Re2B3 [P63/mmc] / r²SCAN / formation energy per atom: -0.41 eV/atom
Hf4Nb3H [I-4m2] / r²SCAN / formation energy per atom: -0.03 eV/atom
ScNiAl2 [Cmcm] / r²SCAN / formation energy per atom: -0.69 eV/atom
Cs3GeI3Br2 [Pmm2] / r²SCAN+rVV10 / formation energy per atom: -1.41 eV/atom
BaInGa3 [I4mm] / r²SCAN / formation energy per atom: -0.48 eV/atom
PbCO3 [R3m] / GGA-PBEsol / formation energy per atom: -1.42 eV/atom [experiment: PbCO3 (orthorhombic, Pnma): formation enthalpy = -1.45 eV/atom (298 K)]
TiWRe2 [Fm-3m] / r²SCAN / formation energy per atom: -0.40 eV/atom
LiYFeH6 [F-43m] / r²SCAN / formation energy per atom: -0.54 eV/atom
Hf3ReRu2Si3 [Amm2] / r²SCAN+rVV10 / formation energy per atom: -0.95 eV/atom
O3-NaRhO2 [R-3m] / r²SCAN+rVV10 / formation energy per atom: -1.39 eV/atom
KBH4 [R3m], without spin polarization / r²SCAN / formation energy per atom: -0.44 eV/atom [experiment: KBH4 (Fm-3m): formation enthalpy = -227.4 kJ/mol (298 K)]
CdClF [P4/nmm] / r²SCAN / formation energy per atom: -1.86 eV/atom
ZrNi2Si2 [I4/mmm] / r²SCAN / formation energy per atom: -0.84 eV/atom
NaAgI2 [Pmn21] / r²SCAN / formation energy per atom: -0.85 eV/atom
Li2IrSn [F-43m] / r²SCAN / formation energy per atom: -0.43 eV/atom
PtSiSb [P213] / r²SCAN / formation energy per atom: -0.39 eV/atom